Calculated properties

Ba2NaOsO6 [Fm-3m], neutral Ba vacancy, 30-atom cell, from the pure elements / DFT-PBE (remark: doubtful) / ΔE_f 5.69 eV
La3Y [P6_3/mmc], yttrium-site strontium, 1 in 6 / DFT-PBE / energy of substitution 0.41 eV
Bi3SbSe2Te4 [Cm] / PBE+D3(BJ) / mean interlayer d-spacing 9.795 Å
ordered ZnS0.75Te0.25 [Amm2] / DFT-PBE / lattice parameter a 3.990 Å / b lattice parameter 7.980 Å / lattice parameter c 11.26 Å / density ρ 4.496 g/cc / mean nearest-neighbour (NN) spacing 2.399 Å / average distance between Zn and its 4 nearest neighbours 2.445 Å